r2SCAN+rVV10 run on (000-1)-oriented 4H-SiC in which every outermost carbon atom carries one hydrogen atom, etch step (*Si)3CH + HF(g) + HF(g) → (*Si)3CF + HF(g) + H2(g) (HF replacing H, with a second HF as the proton's relay), A_cell = 0.98 nm² (remark: on the hexagonally stacked one of this polytype's two terraces) finished: change in zero-point energy on co-adsorption of the two molecules before they react = 0.12 eV, ΔE_ZPE (separated reactants → separated products) = -0.20 eV